r2SCAN+rVV10 gives CuCsO (Cmcm) a density of 4.67 g/cm³, an energy above competing phases of -50 meV/atom and a cohesive energy of 3.68 eV/atom. r2SCAN predicts that Fe2ThSi2 (Fmmm) has a largest atomic moment of 1.95 μB, a magnetisation of 0.00 T, a size of the spin polarisation at Fermi level of 0.0 % and a lead of parallel spins over the best other order of -90 meV per magnetic atom. PBE predicts that Ti2CrAl5 (I4/mmm) has a formation energy of -0.30 eV per atom. r2SCAN+D3 predicts that PBr2Cl11 (C2) has a volume of 31.0 Å³ per atom. r2SCAN gives ScTi3S6 (Cmc21) a density of 3.32 g/cm³, an energy above competing phases of 18 meV/atom and a cohesive energy of 5.34 eV/atom. r2SCAN gives LiKS2O7 (C2) a density of 2.30 g/cm³, an energy above competing phases of 30 meV/atom and a cohesive energy of 4.31 eV/atom. r2SCAN+D4 predicts that 1T-ZrS2 (P-3m1) has a formation energy of -1.80 eV per atom. In the lab, it shows a formation enthalpy of -577.4 kJ/mol (hexagonal, 298 K). r2SCAN+rVV10 gives chalcopyrite CdSnP2 (I-42d) a density of 4.82 g/cm³, an energy above competing phases of -31 meV/atom and a cohesive energy of 3.14 eV/atom. In the lab, it shows a density of 4.86 g/cm³ (chalcopyrite, from lattice constants).